Simulation summary

| compound | case | theory | remark | result |
|---|---|---|---|---|
| alpha-cristobalite SiO2 (101) surface, single silanol coverage 4.9 /nm² | reaction O-Mo(NMe2)3* → O-MoH(NMe2)2* + MeN=CH2 (β-hydride elimination; following O-H* + Mo(NMe2)4 → O-Mo(NMe2)3* + HNMe2; the grafted Mo is bonded to one O of the surface), surface cell area 1.63 nm² | r2SCAN+rVV10 | a structure isn't fully relaxed | length of the newly formed Mo-H bond in the product 1.72 Å |
| AlN(0001) terminated by 75% Al-NH2 and 25% Al-NH3, following the surface step N-H(s) + MoF6 → N-MoF5(s) + HF | reaction MoF5* + H2 → MoHF4* + HF, 1.00 nm² surface unit cell | r2SCAN+rVV10 | the polar slab has an unscreened field; the precursor's own reaction is doubtful; the reference surface relaxed to a lower form | Mo–H bond length of the newly formed bond in the product 1.67 Å |
| a-Al2O3 surface (7.2 OH·nm⁻²) after conversion of Mo(C6H6)2 to Mo(C6H6)* with C6H6 evolution | reaction Mo(C6H6)* + H2 → Mo(H2)* + C6H6 (with the co-reactant's H-H bond parted), 1.11 nm² surface unit cell | r2SCAN+rVV10 | one patch of a glass that a learned potential made; the precursor's own reaction is doubtful; the slab has a lower form | Mo–H bond length of the newly formed bond in the product 1.75 Å |
| amorphous Ta2O5 at 4.7 OH per nm² with surface O-MoO2Cl* formed via O-H* + MoO2Cl2 → O-MoO2Cl* + HCl | reaction MoO2Cl* + H2 → MoHO2* + HCl, 1.27 nm² surface unit cell | r2SCAN+rVV10 | one patch of a glass that a learned potential made; the precursor's own reaction is doubtful; the reference surface relaxed to a lower form; the slab has a lower form | Mo–H bond length of the newly formed bond in the product 1.72 Å |